First-principles data

1. MoSi14PN32 in #1: r2SCAN E_f -0.47 eV/atom
2. NaZr2TaN4 in #166: r2SCAN total magnetic moment per atom 0.00 Bohr magnetons per atom